Within GGA-PBEsol, FeRuCo2Ni2 (space group Pm) is found to have a net spin moment of 1.1 Bohr magnetons per atom.
A two-dimensional (2D) nanosheet of nickel(II) chloride was studied in GGA-PBE, where its net spin moment equals 0.7 Bohr magnetons per atom.
Within revPBE, FeMo (space group Pm-3m) is found to have a net spin moment of 1.0 Bohr magnetons per atom.
Within r²SCAN, V3Ge (space group P6_3/mmc) is found to have a net spin moment of 0.3 Bohr magnetons per atom.
CsCl-type platinum manganese was studied in GGA-PBE (remark: not the ground state), where its net spin moment equals 2.3 Bohr magnetons per atom.
Within PBE0, AgFeC2O6 (space group R-3) (ε_[0001] = -1%, uniaxial) (remark: not the ground state) is found to have a net spin moment of 0.5 Bohr magnetons per atom.
FeCoPd2 (space group Fm-3m) (on the lattice of FeCoNi2) was studied in GGA-PBEsol, where its net spin moment equals 1.2 Bohr magnetons per atom.
Within PW91, MgCdCoO3 (space group P3m1) is found to have a net spin moment of 0.5 Bohr magnetons per atom.